Computed values

Zr3CN (space group Imm2, no. 44) / HSE12s / electronic density of states near the Fermi level (within about 0.4 eV): 0.326 states/eV per atom / enthalpy of mixing ΔH_mix from the Immm end members Zr3N2 and Zr3C2: -27.70 meV/atom
AgIn4SbSe8 (space group R3m, no. 160), neutral selenium vacancy (next to 1 Ag and 3 In), 28-atom cell, from the pure elements / vdW-DF2 (remark: doubtful: it includes the strain energy of another functional's geometry) / E_form: 2.18 eV
Sr2SnO4 (space group P42/ncm, no. 138), vanadium dopant on a tin site, 1 in 4 / DD-RSH-CAM / calculated energy gap between occupied and unoccupied states: 6.122 eV / M_tot per cell: 1 μ_B / highest spin magnetic moment among all atomic sites: 1.014 μ_B
FrHO (space group Cmc21, no. 36), neutral francium interstitial, 36-atom cell, from the pure elements / HSE06 (remark: doubtful: it includes the strain energy of another functional's geometry) / E_form: 5.99 eV
Pt3Cu4 (space group C2/m, no. 12), (100) surface plane, 5.2 Å film / MGGAC / workfunction: 4.79 eV
Ti4Fe2As3 (space group Amm2, no. 38), (010) surface plane, 22.1 Å film / r²SCAN (remark: doubtful) / electronic density of states near the Fermi level (within about 0.2 eV): 0.547 states/eV per atom / spin polarization around the Fermi energy: -30.19 % / highest spin magnetic moment among all atomic sites: 3.021 μ_B
Ru3Ga2Al (space group Cmmm, no. 65), (010) surface plane, 12.7 Å film / r²SCAN+SOC / surface energy: 1.91 J/m2
anti-Ruddlesden–Popper Ca4Bi2O, chlorine dopant on an oxygen site, 1 in 5 / PBEsol / calculated maximum bandgap in the neighbourhood of the Fermi energy: 0.891 eV / calculated energy gap between occupied and unoccupied states: 0.000 eV
Ta3Au (space group P4/mmm), (110) surface, 4.8 Å film / mBEEF / electronic density of states near the Fermi level (within about 0.2 eV): 0.931 states/eV per atom
Pd3Au (space group I4/mmm) / r²SCAN+SOC / electronic density of states near the Fermi level (within about 0.2 eV): 1.467 states/eV per atom / average vF: 2.385 10⁵ m/s
CaZrO3 (space group Cmcm, no. 63), (010) surface plane, 20.7 Å film / PBEsol / surface energy: 1.58 J/m2
ZrSn4S6Se4 (space group P3m1, no. 156) / revPBE0 / calculated maximum bandgap in the neighbourhood of the Fermi energy: 2.005 eV / calculated energy gap between occupied and unoccupied states: 2.005 eV
Mg2Sc2Pt3 (space group R-3m, no. 166), (10-11) surface plane, 11.6 Å film / HSE06 (remark: doubtful: it includes the strain energy of another functional's geometry) / surface energy: 1.47 J/m2
ordered Mg0.5Zn0.5La (space group Fm-3m, no. 225), neutral magnesium antisite on the lanthanum site, 32-atom cell / PBEsol / electronic density of states near the Fermi level (within about 0.4 eV): 0.939 states/eV per atom
Mg2Cd3S3Se2 (space group Imm2), (100) surface, 6.2 Å film / HISS / IP: 6.49 eV
PdGeS3, iron dopant on a palladium site in a sheet, 1 in 4 / HSE06 / calculated energy gap between occupied and unoccupied states: 1.335 eV
SbSeCl (space group P63mc, no. 186), two-dimensional (2D) nanosheet, 1 layer / SCAN / calculated minimum direct energy gap: 1.911 eV
ThCr2Si2-type HoFe2Si2, (100) surface plane, 3.9 Å film / PBEsol (remark: doubtful) / total magnetic moment per atom: 1.27 Bohr magnetons per atom
ZrPt5Zn4 (space group P4/mmm, no. 123), (110) surface plane, 8.2 Å film / PET-OMAD-S (machine-learned potential) / surface energy: 1.58 J/m2
IrCu2Al3 (space group P4/mmm, no. 123), neutral aluminum antisite on the copper site, 24-atom cell, from the pure elements / r²SCAN+SOC / E_form: 1.24 eV
scheelite-type NdAsO4, (001) surface plane, 5.7 Å film / r²SCAN+SOC (remark: doubtful: it includes the strain energy of another functional's geometry) / surface energy: 0.82 J/m2
Cd2Mg3ZnS6 (space group Pm, no. 6) / PET-OMAD-S (machine-learned potential) / polycrystalline transverse sound velocity: 2.275 km s⁻¹ / Debye temperature from elastic wave velocities: 269.6 K
ordered Ta0.5Nb0.5W2 (space group P-3m1, no. 164), (11-20) surface plane, 9.0 Å film / r²SCAN+D3(BJ) / calculated bandgap energy: 0.00 eV
InGa2AlP4 (space group Pmm2, no. 25), neutral phosphorus antisite on the indium site, 32-atom cell / M08-SO (remark: doubtful) / calculated maximum bandgap in the neighbourhood of the Fermi energy: 2.012 eV / calculated energy gap between occupied and unoccupied states: 2.012 eV
BiTe2Br4 (space group P-1, no. 2) / r²SCAN+rVV10 / E_form: -0.70 eV per atom
ZrNbW4Cr2N4 (space group I4mm, no. 107) / OFR2 / electronic density of states near the Fermi level (within about 0.4 eV): 0.359 states/eV per atom
Ba2Ti2O5 (space group P4/mmm, no. 123), hafnium dopant on a titanium site, 1 in 8 / r²SCAN / electronic density of states near the Fermi level (within about 0.4 eV): 0.357 states/eV per atom
Hf2TaSSe5 (space group Cm), sheet, 2 layers / r²SCAN+D3(BJ) / electronic density of states near the Fermi level (within about 0.2 eV): 0.314 states/eV per atom
Ta5Fe (space group P4/mmm, no. 123), (101) surface plane, 12.1 Å film / PET-OMat-S (machine-learned potential) / surface energy: 2.48 J/m2
CaBi2O4 (space group C2/m, no. 12) / HSE03 / calculated bandgap energy: 2.78 eV
MgInAl (space group P4/nmm) / SevenNet-0 (machine-learned potential) (remark: doubtful: it relaxed to a cell whose proportions differ from the given one's by over 8%; without LO-TO splitting) / ω_max(Γ): 227 cm^-1
GaAl4BP6 (space group P1, no. 1), neutral phosphorus vacancy (site 4 of 6), 24-atom cell, from the pure elements / HSE06 (remark: doubtful: it includes the strain energy of another functional's geometry) / E_form: 3.86 eV